{"formula": "vitreous GeSe2", "case": "reaction Ge-Se + H2S → Ge-SH + H-Se of one molecule with one Ge-Se bond, at one 2.39 Å bond picked as typical, with the attacked Ge bonded to 4 Se, and the leaving Se to 1 Se and 1 Ge at an angle of 102° to the bond, with the molecule beside it, before it reacts", "xc": "r2SCAN+rVV10", "remark": "a learned potential made the glass", "Bader charge of the attacked Ge [e]": 0.96, "Bader charge of the leaving Se [e]": -0.24, "Bader charge of the molecule's S [e]": -0.06, "Bader charge of the transferred H [e]": 0.02}